crystal; space group; functional; net moment [μB per atom]
O6SeSr2Zn; No. 29; r²SCAN; 0.0